r2SCAN+rVV10 gives ZrO2 in the tetragonal P42/nmc structure with Tb replacing 12.5% of the cations, charge-balanced by vacancies on 3.12% of the O sites (relaxed lattice parameters and positions (zero stress), one Zr28Tb4O62 SQS, no configurational averaging) an effective coordination number of Tb of 7.8, a mean interatomic distance from Tb to its bonded neighbors of 2.351 Å, an effective coordination number of Zr of 6.7, a mean interatomic distance from Zr to its bonded neighbors of 2.154 Å, an effective coordination number of O of 3.5 and a mean interatomic distance from O to its bonded neighbors of 2.173 Å.